Simulation summary

* monoclinic Y2Al3Si2 [C2/m]: r2SCAN (1/ρ)(dρ/dT) at 300 K 0.39 % per K, electrical resistivity at 77 K 1.6 μΩ-cm, electrical resistivity ρ at 300 K of a 8 nm wire oriented along the most favourable of the three axes 39 μΩ-cm, current-weighted electron mean free path at 300 K 14 nm, transport relaxation time τtr (Drude model, 300 K) 17 fs, Wiedemann–Franz electronic thermal conductivity at 300 K 48 W m⁻¹ K⁻¹
* cubic NbO [Pm-3m]: r2SCAN (1/ρ)(dρ/dT) at 300 K 0.39 % per K, electrical resistivity at 77 K 2.1 μΩ-cm, electrical resistivity ρ at 300 K of a 8 nm wire oriented along the most favourable of the three axes 35 μΩ-cm, current-weighted electron mean free path at 300 K 8.1 nm, transport relaxation time τtr (Drude model, 300 K) 9.1 fs, Wiedemann–Franz electronic thermal conductivity at 300 K 40 W m⁻¹ K⁻¹
* orthorhombic Nb [Cccm]: r2SCAN (1/ρ)(dρ/dT) at 300 K 0.35 % per K, electrical resistivity at 77 K 6.7 μΩ-cm, electrical resistivity ρ at 300 K of a 8 nm wire oriented along the most favourable of the three axes 37 μΩ-cm, current-weighted electron mean free path at 300 K 2.6 nm, transport relaxation time τtr (Drude model, 300 K) 4.7 fs, Wiedemann–Franz electronic thermal conductivity at 300 K 20 W m⁻¹ K⁻¹
* tetragonal TiNb5Ir2 [P-4m2]: PBEsol with spin–orbit coupling (1/ρ)(dρ/dT) at 300 K 0.37 % per K, electrical resistivity at 77 K 3.4 μΩ-cm, electrical resistivity ρ at 300 K of a 8 nm wire oriented along the most favourable of the three axes 33 μΩ-cm, current-weighted electron mean free path at 300 K 5.6 nm, transport relaxation time τtr (Drude model, 300 K) 12 fs, Wiedemann–Franz electronic thermal conductivity at 300 K 28 W m⁻¹ K⁻¹
* orthorhombic Y3MgIn2 [Cmmm]: r2SCAN (1/ρ)(dρ/dT) at 300 K 0.35 % per K, electrical resistivity at 77 K 6.2 μΩ-cm, electrical resistivity ρ at 300 K of a 8 nm wire oriented along the most favourable of the three axes 47 μΩ-cm, current-weighted electron mean free path at 300 K 7.6 nm, transport relaxation time τtr (Drude model, 300 K) 16 fs, Wiedemann–Franz electronic thermal conductivity at 300 K 22 W m⁻¹ K⁻¹
* trigonal SrLaAg2Ge2 [P-3m1]: r2SCAN (1/ρ)(dρ/dT) at 300 K 0.35 % per K, electrical resistivity at 77 K 11 μΩ-cm, electrical resistivity ρ at 300 K of a 8 nm wire oriented along the most favourable of the three axes 57 μΩ-cm, current-weighted electron mean free path at 300 K 5.3 nm, transport relaxation time τtr (Drude model, 300 K) 10 fs, Wiedemann–Franz electronic thermal conductivity at 300 K 13 W m⁻¹ K⁻¹
* cubic NiAsSe [P2_13]: r2SCAN (1/ρ)(dρ/dT) at 300 K 0.37 % per K, electrical resistivity at 77 K 3.1 μΩ-cm, electrical resistivity ρ at 300 K of a 8 nm wire oriented along the most favourable of the three axes 49 μΩ-cm, current-weighted electron mean free path at 300 K 8.1 nm, transport relaxation time τtr (Drude model, 300 K) 17 fs, Wiedemann–Franz electronic thermal conductivity at 300 K 32 W m⁻¹ K⁻¹
* orthorhombic LaPdIn2 [Cmcm]: r2SCAN (1/ρ)(dρ/dT) at 300 K 0.34 % per K, electrical resistivity at 77 K 17 μΩ-cm, electrical resistivity ρ at 300 K of a 8 nm wire oriented along the most favourable of the three axes 87 μΩ-cm, current-weighted electron mean free path at 300 K 2.7 nm, transport relaxation time τtr (Drude model, 300 K) 5.8 fs, Wiedemann–Franz electronic thermal conductivity at 300 K 9.4 W m⁻¹ K⁻¹
* tetragonal TiAl3 [I4/mmm]: r2SCAN (1/ρ)(dρ/dT) at 300 K 0.42 % per K, electrical resistivity at 77 K 0.94 μΩ-cm, electrical resistivity ρ at 300 K of a 8 nm wire oriented along the most favourable of the three axes 32 μΩ-cm, current-weighted electron mean free path at 300 K 17 nm, transport relaxation time τtr (Drude model, 300 K) 32 fs, Wiedemann–Franz electronic thermal conductivity at 300 K 53 W m⁻¹ K⁻¹
* L21 YAu2In: PBEsol with spin–orbit coupling (1/ρ)(dρ/dT) at 300 K 0.34 % per K, electrical resistivity at 77 K 6.2 μΩ-cm, electrical resistivity ρ at 300 K of a 8 nm wire oriented along the most favourable of the three axes 39 μΩ-cm, current-weighted electron mean free path at 300 K 4.8 nm, transport relaxation time τtr (Drude model, 300 K) 5.0 fs, Wiedemann–Franz electronic thermal conductivity at 300 K 28 W m⁻¹ K⁻¹
* CuTi4S8 [F-43m]: r2SCAN (1/ρ)(dρ/dT) at 300 K 0.38 % per K, electrical resistivity at 77 K 16 μΩ-cm, electrical resistivity ρ at 300 K of a 8 nm wire oriented along the most favourable of the three axes 160 μΩ-cm, current-weighted electron mean free path at 300 K 3.2 nm, transport relaxation time τtr (Drude model, 300 K) 8.7 fs, Wiedemann–Franz electronic thermal conductivity at 300 K 5.6 W m⁻¹ K⁻¹
* Heusler ScCu2Al: r2SCAN (1/ρ)(dρ/dT) at 300 K 0.37 % per K, electrical resistivity at 77 K 2.2 μΩ-cm, electrical resistivity ρ at 300 K of a 8 nm wire oriented along the most favourable of the three axes 22 μΩ-cm, current-weighted electron mean free path at 300 K 10 nm, transport relaxation time τtr (Drude model, 300 K) 14 fs, Wiedemann–Franz electronic thermal conductivity at 300 K 54 W m⁻¹ K⁻¹
* hexagonal Hf5Si3 [P6_3/mcm]: PBEsol with spin–orbit coupling (1/ρ)(dρ/dT) at 300 K 0.36 % per K, electrical resistivity at 77 K 6.8 μΩ-cm, electrical resistivity ρ at 300 K of a 8 nm wire oriented along the most favourable of the three axes 37 μΩ-cm, current-weighted electron mean free path at 300 K 6.1 nm, transport relaxation time τtr (Drude model, 300 K) 15 fs, Wiedemann–Franz electronic thermal conductivity at 300 K 18 W m⁻¹ K⁻¹
* tetragonal DyMgSn [I4/mmm]: r2SCAN (1/ρ)(dρ/dT) at 300 K 0.35 % per K, electrical resistivity at 77 K 4.5 μΩ-cm, electrical resistivity ρ at 300 K of a 8 nm wire oriented along the most favourable of the three axes 43 μΩ-cm, current-weighted electron mean free path at 300 K 11 nm, transport relaxation time τtr (Drude model, 300 K) 19 fs, Wiedemann–Franz electronic thermal conductivity at 300 K 29 W m⁻¹ K⁻¹
* tetragonal Dy5Ni2Sb [I4/mcm]: r2SCAN (1/ρ)(dρ/dT) at 300 K 0.34 % per K, electrical resistivity at 77 K 44 μΩ-cm, electrical resistivity ρ at 300 K of a 8 nm wire oriented along the most favourable of the three axes 190 μΩ-cm, current-weighted electron mean free path at 300 K 1.6 nm, transport relaxation time τtr (Drude model, 300 K) 5.8 fs, Wiedemann–Franz electronic thermal conductivity at 300 K 3.8 W m⁻¹ K⁻¹
* tetragonal Sr2IrPt3Al4 [P-4m2]: r2SCAN (1/ρ)(dρ/dT) at 300 K 0.36 % per K, electrical resistivity at 77 K 4.0 μΩ-cm, electrical resistivity ρ at 300 K of a 8 nm wire oriented along the most favourable of the three axes 35 μΩ-cm, current-weighted electron mean free path at 300 K 8.3 nm, transport relaxation time τtr (Drude model, 300 K) 13 fs, Wiedemann–Franz electronic thermal conductivity at 300 K 31 W m⁻¹ K⁻¹